DFT results

on Ru(10$\bar{1}$5), the step SiH$_{2}$OC(CH$_{3}$)(CHC(CH$_{3}$)(O))(a) → acac(a) + SiH$_{2}$(a), acac: acetylacetonate
functional: rev-vdW-DF2
remark: not checked against measurements
reaction energy with each species adsorbed separately: -0.04 eV

elementary step CH$_{3}$N(CH$_{3}$)CH$_{2}$C(CH$_{3}$)(O)O* + * → CH$_{3}$N(CH$_{2}$)CH$_{2}$C(CH$_{3}$)(O)O* + H* on Cu(111)
functional: optB88-vdW//rev-vdW-DF2
remark: not checked against measurements
reaction energy with each species adsorbed separately: 0.70 eV

the reaction CH2CCH* → CH2C* + CH* on N/Ti-terminated TiN(100)
functional: r²SCAN+rVV10//rev-vdW-DF2
remark: not checked against measurements
reaction energy with each species adsorbed separately: 1.63 eV

H-terminated Si(111) with one H per top-layer Si atom, etch step (*Si)SiCl3 + Cl(g) → *Si• + SiCl4(g) (Cl• breaking the last Si-Si back bond), 1.15 nm² supercell
functional: HSE06-D3(BJ)//r²SCAN+rVV10
remark: not checked against measurements; without the halogen atom's spin-orbit coupling
energy of the separated products relative to the separated reactants: -1.31 eV
reaction energy from the separated reactants to the adsorbed products, before desorption: -1.80 eV

the reaction PF3* → PF2* + F* on Si-terminated tetragonal MoSi2(112)
functional: r²SCAN+rVV10//rev-vdW-DF2
remark: not checked against measurements
reaction energy with each species adsorbed separately: -1.17 eV

clean (110) facet of Mo, reaction C3H10NSi* + H2 → C3H11NSi + H* at a full inhibitor layer of hexamethyldisilazane (bound by SiMe3(NHSiMe3) → SiC3H10N* + SiC3H9*; 1.3 per nm²), surface cell area 1.54 nm²
functional: rev-vdW-DF2//r²SCAN+rVV10
remark: r2SCAN+rVV10 missed its lab check on layers' densities and losses
energy of the adsorbed products relative to the separated reactants: -0.35 eV
reaction energy to the fully separated products, referenced to the separated reactants: 0.81 eV
product desorption energy: 1.16 eV

elementary step CCO* + * → C2* + O* on W(110)
functional: r²SCAN+rVV10//rev-vdW-DF2
remark: not checked against measurements
reaction energy with each species adsorbed separately: -2.57 eV

reaction Rh(Me-amd)(CO)2* → Rh(Me-amd)(CO)* + CO* on Al/Rh-terminated RhAl(110), Me-amd: N,N'-dimethylacetamidinate
functional: r²SCAN+rVV10//rev-vdW-DF2
remark: this method puts whole depositions too far uphill
reaction energy with each species adsorbed separately: -0.80 eV